With r2SCAN, we obtain for HfZrN2 [#59] an average volume per atom of 12 A^3/atom.
With PBE+D3(BJ), we obtain for Sn2SSe3 [#12] (+2% biaxial strain in the (100) plane) (remark: doubtful) a hole conductivity effective mass (directional harmonic mean) of 0.495 m_e.
Calculations on Sn3SiC4 [#215] with WC yield an electron band mass of 0.55 m_e.
Calculations on SnBi2Se4 [#67] with PET-MAD-S 1.6 (machine-learned potential) yield an incompressibility of 48 GPa.